Compound  Symmetry  Method  DOS at EF [per eV per atom]
Sc5Ga2Ge2  Cmce  r2SCAN  0.45
Ba5Al intermetallic  P4/mmm  r2SCAN  0.48